[r2SCAN+rVV10] AgHg2AlSe4 (I-42m): shear modulus of elasticity = 14 GPa, elastic modulus = 39 GPa